Calculated properties

formula	symmetry	method	result
Pb6Se5	C2/m	r2SCAN+rVV10	interband ε2 (3 eV) 25; interband ε2 (5 eV) 4.7
AlRu6Si5	Immm	r²SCAN	interband ε2 (0.5 eV) 18; interband ε2 (0.75 eV) 6.2; interband ε2 (1 eV) 2.7; interband ε2 (1.25 eV) 3.0; interband ε2 (1.5 eV) 4.3; interband ε2 (2 eV) 9.1